Calculated properties

Q: What does PBEsol on HSE06 geometries give for the Mn–N complex (Mn_Ga–N_i) in GaN (charge +1, spin 2, about Cs symmetry, nucleus: Ga with 4 N at 1.93 to 1.96 Å, 3.22 Å from the atom with the most spin, mean of 2 alike) (remark: a state with opposed spins is lower; not HSE06's ground state)?
A: The quadrupole coupling eQVzz/h of ⁶⁹Ga is -6.27 MHz and the net spin on the atom (in its Voronoi cell) is 0.013 electrons.

Task: estimate the HISS result for vanadium (V, which isn't a vacancy) on Zr's site in monoclinic ZrO2 (P21/c) (net spin 1 μB at charge +2 and 0 μB at charge +1) (remark: the same atoms are lower as another defect).
Answer: mass-weighted displacement ΔQ between the charge states (+2/+1) 2.64 amu^½ Å and largest displacement of an atom between the charge states (+2/+1) 0.15 Å

Q: What does hybrid DFT (HSE06) give for an O vacancy with added H near the interface of SiO2 on the polar faces of 4H-SiC (model 3) (0.8 Å into the amorphous SiO2 from interface 1, the Si face, (0001), of 4H-SiC against SiO2) (remark: one site in one model; the passivant doesn't stay bonded at the defect; this method missed its lab check)?
A: The isotropic Si-29 hyperfine coupling of the atom with the most spin (charge state +2) is -247.3 MHz.

Q: What does DFT (r2SCAN) give for Ga diffusing interstitially in cubic Sc2O3 (path: the lowest for long-range travel, charge +3) (remark: a rival form or path lies close; it may have changed its form; not checked against measurements)?
A: The migration barrier at -2% biaxial strain in the (001) plane in the most favourable orientation is 1.437 eV and the migration barrier at +2% biaxial strain in the (001) plane in the most favourable orientation is 1.031 eV.

Task: estimate the result of a mean-field microkinetic model on RPBE//rev-vdW-DF2 (worse than guessing on published processes) for thermal ALD of NiSi on Ni/Si-terminated NiSi(010) (axes b < a < c) from Ni(CH2CHCH2)2, then SiH4, then H2 (doses: 10 Pa for 2 s then 100 Pa for 10 s then 100 Pa for 10 s, with 5 s purges) (remark: this model missed its lab check; growth from the precursor alone may be false; the precursor already loosens a ligand as it lands; the model has no sink for the precursor's carbon, so any that stays limits growth; saturation is unsure, as dense layers rebuild the surface).
Answer: lowest temperature of the ALD window (scanned from 50 to 400 °C) 75 °C

Task: estimate the r2SCAN+rVV10 result for the reaction O-Al(iBu)2* + H2O → O-Al(iBu)(OH)* + isobutane (co-reactant's ligand exchange; following O-H* + Al(iBu)3 → O-Al(iBu)2* + isobutane; the grafted Al is bonded to one O and one OH of the surface) on hydroxylated α-Al2O3(0001), with 15.3 bridging OH per nm² (slab area 1.37 nm² per cell) (remark: this method missed its lab check on barriers).
Answer: activation barrier (from the adsorbed state) 0.79 eV, transition-state energy (relative to the separated reactants) 0.04 eV and reverse barrier (from the adsorbed products) 2.26 eV

Q: What does finite-field PBEsol give for those unreacted Si-H bonds that were held in place (14 per cell) around the step H* + H* → H2(g) (with both atoms from the first of two neighbouring top atoms that aren't dimerised (SiH-H and SiH-H); each site atom also has an outer H) on Si(001)(2×1)-H (supercell cross-section 2.4 nm²) (remark: not checked against measurements; each bond is taken as a local mode)?
A: The summed infrared intensity of their stretches (before the step, field normal to the surface) is 182 km/mol.

Q: What does hybrid DFT (HSE06) give for an Ag atom occupying a Hf lattice site in monoclinic HfO2 (charge 0, spin 1/2, about C1 symmetry, nucleus: O with 3 Hf at 2.06 to 2.16 Å and 1 O at 2.36 Å, 2.36 Å from the atom with the most spin)?
A: The net p spin on the atom (in its PAW sphere) is 0.156 electrons.